DFT results

Calculations on the Al_La–Y_La complex in hexagonal La2O3 (P-3m1, #164) (charge -1, spin 1/2, about Cs symmetry, nucleus: La with 7 O at 2.34 to 2.74 Å, 6.64 Å from the atom with the most spin, mean of 2 alike) with hybrid DFT (HSE06) (remark: the isotropic part lacks core polarization) yield an isotropic ¹³⁹La hyperfine coupling a of 14.6 MHz and an axial ¹³⁹La hyperfine coupling b (A∥ = a + 2b) of -0.24 MHz.